First-principles data

molybdenum phosphide [P-6m2], magnesium impurity atoms dissolved, rich limits set by the pure elements or spontaneous vacancies, ignoring other compounds by optB86b-vdW on r2SCAN geometries (remark: the same calculation in r2SCAN missed its lab check; this route is in doubt) -> equilibrium activation energy for diffusion by the Mo vacancy mechanism, relative to its most stable site (Mo-rich limit) 5.96 eV, equilibrium activation energy for diffusion by the Mo vacancy mechanism, relative to its most stable site (P-rich limit) 4.59 eV
molybdenum monocarbide [P-6m2], osmium impurity atoms dissolved, rich limits set by the pure elements or spontaneous vacancies, ignoring other compounds by PBEsol on r2SCAN geometries (remark: the same calculation in r2SCAN missed its lab check) -> equilibrium activation energy for diffusion by the Mo vacancy mechanism, relative to its most stable site (Mo-rich limit) 9.55 eV, equilibrium activation energy for diffusion by the Mo vacancy mechanism, relative to its most stable site (C-rich limit) 9.10 eV